First-principles data

rev-vdW-DF2 gives Ta(CH2)(CH3)(ads) on nitrogen-terminated ε-TaN(10-11) (remark: some starts fell apart, so it may be short-lived) a shortest bond from adsorbate Ta to surface N of 1.99 Å, a shortest bond from adsorbate Ta to surface Ta of 2.79 Å, a shortest bond from adsorbate C to surface Ta of 2.32 Å, a longest Ta-C bond length within the adsorbate of 2.32 Å and a longest C-H bond length within the adsorbate of 1.12 Å.